Simulation summary

Calculations on BaHg2 [Imma] with SevenNet-l3i5 (machine-learned potential) (remark: without LO-TO splitting) yield a highest phonon wavenumber at q = 0 (without LO–TO splitting) of 88 cm⁻¹. Calculations on NbRh2Al3 [P4/mmm] with LDA yield a lowest Γ-point phonon frequency excluding acoustic modes (imaginary reported as negative) of 116.5 cm⁻¹. With LDA, we obtain for MgHgTe2 [Pmn21] (at 3 GPa) a calculated direct band gap of 0.603 eV. With PBEsol, we obtain for aluminum thiophosphate [I-4] ((001) biaxial strain, ε = +1%) a lowest Γ-point phonon frequency excluding acoustic modes (imaginary reported as negative) of 100.4 cm⁻¹, a lattice thermal conductivity at 300 K, averaged over x, y and z of 5.683 W m⁻¹ K⁻¹, an in-plane (⊥ c) lattice thermal conductivity at 300 K of 5.367 W m⁻¹ K⁻¹, a κ_L,c(300 K) of 6.314 W m⁻¹ K⁻¹ and an average κ_L at 300 K (isotopically pure) of 5.721 W m⁻¹ K⁻¹. With r²SCAN, we obtain for ScIn2N3 [Immm] a reciprocal of the direction-averaged inverse hole effective mass of 0.453 m₀. Calculations on SnSTe [C2/m] (+0.8% biaxial strain in the (100) plane) with rev-vdW-DF2 (remark: without LO-TO splitting) yield a highest phonon wavenumber at q = 0 (without LO–TO splitting) of 257 cm⁻¹. With PET-OMat-S (machine-learned potential), we obtain for ZrMo2C [Cmmm] a lowest Γ-point phonon frequency excluding acoustic modes (imaginary reported as negative) of 115.6 cm⁻¹. With HSE06, we obtain for VCrB2 [Amm2] (under 10 GPa pressure) an average volume per atom of 8.2 Å³ per atom. Calculations on Hf2MnRu [Fm-3m] with PBEsol+DMFT yield a largest screened d-shell local moment in the paramagnetic phase of 0.748 μB, a largest instantaneous d-shell magnetic moment of 1.981 μB and a mass enhancement m*/m of 1.523. In experiments on SiO2 (phase not stated), the static permittivity is 3.9. With r²SCAN, we obtain for seifertite (SiO2) [Pbcn] an ε_s of 10.7. Calculations on NbSi [P213] with LDA yield a density of states N(E) averaged over approximately E_F ± 0.2 eV of 0.531 states/eV per atom. Calculations on Cd5ZnTe3SSe2 [Cm] with HISS+SOC yield a calculated band gap E_g of 1.47 eV. Calculations on MgGa2Se2Te2 [C2] (+2% biaxial strain in the (100) plane) with BEEF-vdW yield an average volume per atom of 30.9 Å³ per atom. Calculations on Zr2SiGeO8 [I-4m2] with r²SCAN+D3(BJ)-ATM yield a lowest Γ-point phonon frequency excluding acoustic modes (imaginary reported as negative) of 118.3 cm⁻¹, an average high-frequency dielectric constant of 4.008, a polarization-averaged long-wavelength refractive index of 2.002 and a birefringence n_∥ − n_⊥ relative to the optic axis of 0.068. Calculations on K2ZnGeCl6 [R3] ((10-10) biaxial strain, ε = +1.5%) with PBEsol yield a strain energy per atom of 0.321 meV per atom and a mean in-plane stress (negative in compression) of 0.112 GPa. Calculations on HfTi3Ga2N2 [P3m1] (in the HfV3Ga2N2 lattice) with r²SCAN yield a density of states N(E) averaged over approximately E_F ± 0.2 eV of 0.324 states/eV per atom. With r²SCAN, we obtain for NbMoSiGe [Pmm2] an average volume per atom of 16.0 Å³ per atom. With PBEsol, we obtain for ScCuSe2 [P-421m] (remark: doubtful) an ε_s of 22.8. Calculations on Au2ZnSiS4 [Pmn2_1] with PET-MAD-S 1.6 (machine-learned potential) yield an enthalpy of formation of -0.46 eV atom⁻¹. With r²SCAN+D3(BJ), we obtain for GaClBr2 [P1] (in the InClBr2 lattice) (remark: without LO-TO splitting) a highest phonon wavenumber at q = 0 (without LO–TO splitting) of 265 cm⁻¹. Calculations on Ta2VC2 [R-3m] with MS1 yield an average volume per atom of 11.8 Å³ per atom. With rev-vdW-DF2, we obtain for TaNbCSe2 [P3m1] a c33 of 65.09 GPa, a c44 of 17.75 GPa and a ν_VRH of 0.224. With PBEsol, we obtain for Al6As5Sb [P-4m2] a c33 of 101.2 GPa, a c44 of 47.64 GPa, a ν_VRH of 0.270, an empirically estimated Vickers hardness of 5.612 GPa, a speed of sound (longitudinal, polycrystalline) of 5.556 km s⁻¹ and a polycrystalline transverse sound velocity of 3.118 km s⁻¹. With r²SCAN, we obtain for ZrAuAl [F-43m] (+2% (001) biaxial strain, out-of-plane dimension fixed) a strain energy per atom of 14.19 meV per atom and a mean in-plane stress (negative in compression) of 5.234 GPa.